Computed values

KMoP₂O₇ in P2₁/c
functional: r2SCAN+U
NN P–O separation: 1.49 Å
NN Mo–O separation: 2.07 Å
NN K–O separation: 2.73 Å

La₈FeGa₂ in C2/m
functional: DFT (r2SCAN)
NN La–Fe separation: 3.01 Å
NN La–Ga separation: 3.17 Å